CdTe in F-43m, glide on (111) with slip vector 1/6[11-2], slip between the narrowly spaced planes (glide set), 3% out-of-plane compression, p–V-type work against that constant normal stress counted / DFT (r2SCAN) / length of the slip vector, b: 2.677 Å
BN in P6<sub>3</sub>mc, glide on (11-22) with slip vector 1/3[-1-123], slip between atomic layers separated by 0.82 Å / DFT (r2SCAN) / length of the slip vector, b: 4.917 Å